DFT results

At the r²SCAN+D4 level, ordered Mg₀.₅Cd₀.₅Se₀.₅S₀.₅ in #25 (-0.75% isotropic strain within the (001) plane) shows a volume of 20.0 Å³/atom.
At the r²SCAN+D3(BJ) level, AgCd2AlSe4 in I-42m shows a volume of 26.3 Å³/atom.